According to rVV10, RbTaF6 (Cmme) (external pressure of 2.5 GPa) (remark: doubtful) has a reciprocal of the direction-averaged inverse hole effective mass of 3.364 m₀.

At the DFT-PBEsol level, Cs3TaSeTe3 (R3m) shows a reciprocal of the direction-averaged inverse hole effective mass of 1.110 m₀.

According to sX-LDA, C8H18N2O4 (C2/m) (remark: doubtful) has a reciprocal of the direction-averaged inverse hole effective mass of 3.428 m₀.

According to rSCAN, C6H8Br2N2Ni (P2/c) (remark: doubtful) has a reciprocal of the direction-averaged inverse hole effective mass of 2.966 m₀.

At the MGGAC level, Mg2CdSn3O6 (Cm) shows a reciprocal of the direction-averaged inverse hole effective mass of 0.876 m₀.

At the DFT-r2SCAN level, ordered Mg2Cd0.5Hg0.5SnSe4 (Pm) (remark: doubtful) shows a reciprocal of the direction-averaged inverse hole effective mass of 0.878 m₀.

At the DFT (LDA) level, C18H24N2O4 (P-1) (external pressure of 2 GPa) (remark: doubtful) shows a reciprocal of the direction-averaged inverse hole effective mass of 1.379 m₀.

According to r2SCAN+D3(BJ), C6H8O4 (P1) (+3.6% biaxial strain in the (010) plane, other dimensions held) (remark: doubtful) has a reciprocal of the direction-averaged inverse hole effective mass of 5.268 m₀.

According to HLE17, Ba5N2SeS (Cm) (remark: doubtful) has a reciprocal of the direction-averaged inverse hole effective mass of 2.318 m₀.

According to EV93, InGaAl4Sb4P2 (Cm) has a reciprocal of the direction-averaged inverse hole effective mass of 0.192 m₀.

According to DFT-r2SCAN, ordered K0.5Rb0.5CdCoCl6 (C2) (remark: doubtful) has a reciprocal of the direction-averaged inverse hole effective mass of 5.132 m₀.

According to DFT-PBEsol, YSc2Al2N5 (C2/m) (+1% biaxial strain parallel to (001), zero out-of-plane strain) has a reciprocal of the direction-averaged inverse hole effective mass of 0.462 m₀, an E(ε) − E(0) of 3.219 meV per atom and an average in-plane stress (tensile positive) of 4.940 GPa.